Task: estimate the r²SCAN result for interstitial Zn near the interface of amorphous Al2O3 on amorphous InGa3Zn2O8 (0.7 Å into the amorphous InGa3Zn2O8 from interface 2, bonded to 4 O at charge +2) (remark: one site in one model; shallow levels aren't counted; includes a wider rearrangement of the stack).
Answer: stable charge q between the valence and conduction band edges of a-InGa3Zn2O8 2 e